Formula & System & Functional & Remark & Result \\
\hline
a (111) superlattice of perovskite SrTiO3 and SrHfO3 & 1 and 1 cation planes in turn, stress-free, space group P21/c & r²SCAN+rVV10 & not checked against measurements & effective coordination number of Hf 6; largest displacement of Hf from its ideal site 0.00 Å; mean bond length of Ti 1.961 Å; shortest bond of Ti 1.960 Å; effective coordination number of Ti 6; largest displacement of Ti from its ideal site 0.00 Å \\
wurtzite Al0.67Sc0.33N with Mg on 2.08% of the cation sites and Hf on 2.08% of the cation sites & stress-free, one quasi-random Al30Sc16HfMgN48 cell & r²SCAN+rVV10 & - & effective coordination number of Hf 4.2; mean bond length of Hf 2.071 Å; effective coordination number of N 3.8; mean bond length of N 1.952 Å \\
monoclinic (P21/c) HfO2 & clamped to the polar phase's (101) plane at 0% biaxial strain, in its own lowest orientation & r²SCAN+rVV10 & the monoclinic phase is strongly distorted & effective coordination number of Hf 5.9; mean bond length of Hf 2.095 Å; effective coordination number of O 3.0; mean bond length of O 2.097 Å \\
non-polar orthorhombic (Pbcn) HfO2 with uncompensated vacancies on 3.12% of the O sites & clamped to the polar phase's (001) plane at 0% biaxial strain, in its own lowest orientation, Hf32O62 cell & r²SCAN+rVV10 & - & effective coordination number of Hf 5.7; mean bond length of Hf 2.090 Å; effective coordination number of O 2.9; mean bond length of O 2.090 Å \\
a (001) superlattice of rutile TiO2 and HfO2 & 2 and 1 cation planes in turn, stress-free, space group P21/c & r²SCAN+rVV10 & not checked against measurements; the rutile cell can't hold a distortion that may lower it; functionals give different space groups & effective coordination number of Hf 6; largest displacement of Hf from its ideal site 0.00 Å; largest displacement of O from its ideal site 0.08 Å \\
antipolar orthorhombic Pbca Hf$_{0.5}$Zr$_{0.5}$O$_2$ & clamped to the polar phase's (111) plane at +1% biaxial strain, in its own lowest orientation, one quasi-random Hf16Zr16O64 cell & r²SCAN+rVV10 & - & effective coordination number of Hf 6.9; mean bond length of Hf 2.145 Å; effective coordination number of Zr 6.8; mean bond length of Zr 2.157 Å; effective coordination number of O 3.5; mean bond length of O 2.149 Å \\
polar orthorhombic (Pca21) Hf0.75Zr0.25O2 with uncompensated vacancies on 1.56% of the O sites & stress-free, one quasi-random Hf24Zr8O63 cell & r²SCAN+rVV10 & - & effective coordination number of Hf 6.7; mean bond length of Hf 2.131 Å; effective coordination number of Zr 6.4; mean bond length of Zr 2.144 Å; effective coordination number of O 3.4; mean bond length of O 2.132 Å \\
antipolar o-HfO$_2$ (Pbca) with uncompensated V_O on 1.56% of O sites & stress-free, Hf32O63 cell & r²SCAN+rVV10 & - & effective coordination number of Hf 6.7; mean bond length of Hf 2.132 Å; effective coordination number of O 3.5; mean bond length of O 2.130 Å \\
antipolar o-HfO$_2$ (Pbca) with uncompensated V_O on 1.56% of O sites & clamped to the polar phase's (111) plane at 0% biaxial strain, in its own lowest orientation, Hf32O63 cell & r²SCAN+rVV10 & - & effective coordination number of Hf 6.7; mean bond length of Hf 2.134 Å; effective coordination number of O 3.5; mean bond length of O 2.132 Å \\
rutile TiO2 with 6 Hf for Ti in 8 formula units & one quasi-random cell, stress-free, space group Cm & r²SCAN+rVV10 & not checked against measurements & effective coordination number of Hf 6; largest displacement of Hf from its ideal site 0.08 Å; largest displacement of O from its ideal site 0.12 Å \\
polar orthorhombic HfO$_2$ (Pca2₁) with N on 9.38% of anion sites, charge-compensated by vacancies on 4.69% of O sites & stress-free, Hf32O55N6 cell & r²SCAN+rVV10 & - & effective coordination number of Hf 6.5; mean bond length of Hf 2.131 Å; effective coordination number of O 3.4; mean bond length of O 2.129 Å; effective coordination number of N 3.9; mean bond length of N 2.140 Å \\
polar orthorhombic (Pca21) Hf0.5Zr0.5O2 with uncompensated vacancies on 1.56% of the O sites & (111) film at 0% biaxial strain, one quasi-random Hf16Zr16O63 cell & r²SCAN+rVV10 & - & effective coordination number of Hf 6.8; mean bond length of Hf 2.133 Å; effective coordination number of Zr 6.5; mean bond length of Zr 2.143 Å; effective coordination number of O 3.4; mean bond length of O 2.137 Å \\
Hf-site co-substituted SrHfO$_3$ perovskite (1 Ga + 1 Nb, 8-f.u. cell) & lowest arrangement found, stress-free, space group P-1 & r²SCAN+rVV10 & not checked against measurements & effective coordination number of Hf 6; largest displacement of Hf from its ideal site 0.00 Å; mean bond length of Nb 1.989 Å; shortest bond of Nb 1.973 Å; effective coordination number of Nb 6; largest displacement of Nb from its ideal site 0.00 Å \\
monoclinic (P21/c) HfO2 with N on 1.56% of the anion sites and F on 1.56% of the anion sites & stress-free, Hf32O62NF cell & r²SCAN+rVV10 & - & effective coordination number of Hf 6.7; mean bond length of Hf 2.127 Å; effective coordination number of O 3.4; mean bond length of O 2.127 Å; effective coordination number of N 3.9; mean bond length of N 2.109 Å \\
Sr$_3$Ti$_2$O$_7$:Hf (Ruddlesden-Popper structure, 1 Hf in place of Ti per 2 f.u.) & stress-free, space group C2 & r²SCAN+rVV10 & not checked against measurements & effective coordination number of Hf 6; largest displacement of Hf from its ideal site 0.03 Å; mean bond length of Ti 1.957 Å; shortest bond of Ti 1.930 Å; effective coordination number of Ti 6; largest displacement of Ti from its ideal site 0.07 Å \\
Ca-Hf co-doped wurtzite Al$_{0.75}$Sc$_{0.25}$N with 2.08% Ca and 2.08% Hf on the cation sites & stress-free, one quasi-random Al34Sc12HfCaN48 cell & r²SCAN+rVV10 & - & effective coordination number of Hf 4.0; mean bond length of Hf 2.055 Å; effective coordination number of N 3.8; mean bond length of N 1.936 Å \\
N-doped m-HfO$_2$ (P21/c), 3.12% of anion sites substituted, with 1.56% compensating O vacancies & clamped to the polar phase's (111) plane at -2% biaxial strain, in its own lowest orientation, Hf32O61N2 cell & r²SCAN+rVV10 & the monoclinic phase is strongly distorted & effective coordination number of Hf 6.4; mean bond length of Hf 2.111 Å; effective coordination number of N 3.6; mean bond length of N 2.121 Å; effective coordination number of O 3.3; mean bond length of O 2.113 Å \\